Computed values

Crystal	Space group	Case	Theory	Frequency of the lowest Γ-point optical mode (negative values denote imaginary frequencies) [cm⁻¹]
In5N3P2	R3m, rhombohedral	-	DFT-r2SCAN	39.01
tin antimonide	R3m, rhombohedral	with the lattice vectors of BiSb	DFT-HSE06	103.3
Ti3Sn2S5Se5	P3m1	-	r²SCAN+D3(BJ)	14.81
CdSiN2	I-42d, tetragonal	-	PET-MAD-S 1.6+D3(BJ) (machine-learned potential)	127.2
rock salt calcium oxide	-	uniaxial [110] strain of +3%, laterally clamped	DFT-PBEsol	237.9
SiO2	C2	-	SevenNet-0+D3(BJ) (machine-learned potential)	35.93
AlGa4As3N2	C2, monoclinic	at p = 4 GPa	HISS	117.5
Al3RhIr2	Cmmm, orthorhombic	(001) plane strained biaxially by -1%	DFT-PBEsol	110.8